Within r2SCAN, Pd2Ag (No. 71) is found to have a magnetic moment per atom of 0.00 Bohr magnetons per atom.

KSmO2 (R-3m) was studied in r2SCAN, where its lattice contribution to the thermal conductivity at 300 K, maximized over direction (Boltzmann equation, r2SCAN functional) equals 9.30 W/(m K).